Calculated properties

When a surface P atom (bonded to 3 In, and to Mo of the adsorbate; 0.3 Å below the adsorbate-free surface's top heavy atom) beside intact adsorbed MoF6 on bare InP (110) substrate (adsorbed at a surface density of 0.68 × 10¹⁴ per cm²) is calculated with r²SCAN ΔSCF on r²SCAN+rVV10 geometries (remark: its lab check passed, but had no case like this), the P 2p3/2 core ionization energy (relative to the vacuum level of the surface with no adsorbate, calibrated using one experimental peak) is 133.68 eV, the P 2p3/2 relative binding energy (substrate line set to zero) is 0.36 eV, the initial-state P 2p3/2 chemical shift referenced to the substrate signal is 0.36 eV and the ΔBE_final(P 2p3/2) vs. substrate peak is 0.00 eV. When a P atom (in ClP; bonded to Cl, and to 2 O of the surface) of the adsorbed product of the step O-H* + O-PCl2* → (O)2PCl* + HCl (earlier: PCl3 binds at O-H and loses Cl as HCl) on amorphous SiO2 with 4.1 OH groups/nm² (adsorbed at a surface density of 0.69 × 10¹⁴ per cm²) is calculated with PBEsol ΔSCF on r²SCAN+rVV10 geometries (remark: its lab check passed, but had no case like this; one small patch, and a learned potential made the glass; the surface is metastable, as it has a lower form; the product may have lower forms), the P 2p3/2 core ionization energy (relative to the vacuum level of the surface with no adsorbate, calibrated using one experimental peak) is 139.09 eV. We ran PBEsol ΔSCF on r²SCAN+rVV10 geometries on a P atom (bonded to 3 O and C) of intact adsorbed BuPO3H2 on hydroxylated m-ZrO2(-111) at a bridging OH coverage of 4.5 nm⁻² (adsorbed at a surface density of 0.75 × 10¹⁴ per cm²) (remark: its lab check passed, but had no case like this; at best metastable, as a reacted form is lower) and found that its P 2p3/2 core ionization energy (relative to the vacuum level of the surface with no adsorbate, calibrated using one experimental peak) is 137.93 eV. When an added P atom (bonded to 3 Si at 2.17 to 2.19 Å; 0.3 Å into the 4H-SiC from the interface at the C face (000-1) of 4H-SiC) at a C dangling bond (backed by three Si) with P in place of the C (charge 0; 0.3 Å into the 4H-SiC from the interface at the C face (000-1) of 4H-SiC) in a stack of SiO2 on 4H-SiC(0001) and (000-1) is calculated with HSE06 ΔSCF (remark: atoms' shifts narrowly missed their lab check; one small model of the interface), the P 2p3/2 XPS peak position in binding energy (4H-SiC VBM at zero, calibrated to one measured peak) is 126.89 eV. When a P atom (bonded to 4 Ta of the surface) of reacted PH3 (split into P (on Ta) and 3 × H (on Ta)) on Ta(110) (clean surface) (adsorbed at a surface density of 0.81 × 10¹⁴ per cm²) is calculated with r²SCAN ΔSCF on r²SCAN+rVV10 geometries (remark: its lab check passed, but had no case like this; other products may be lower), the P 2p3/2 binding energy (referenced to the Fermi level, calibrated to one measured line) is 127.55 eV.